DFT (PBEsol) gives Fe5VS8 (Pm) (remark: doubtful: the cell and its end members may not have kept one structure) a mixing energy relative to V3S4 and Fe3S4 in the P63/m structure of -29.84 meV atom⁻¹.
PET-OMat-S (machine-learned potential) predicts that Fe2VS4 (Pm) (remark: doubtful: the cell and its end members may not have kept one structure) has a mixing energy relative to V3S4 and Fe3S4 in the P63/m structure of -12.06 meV atom⁻¹.